Calculated properties

1. CsK3O2 (R-3m): hybrid DFT (HSE06) theoretical direct gap Eg^dir 2.60 eV, mass per unit volume 2.98 g cm⁻³, formation energy with respect to competing phases 28 meV per atom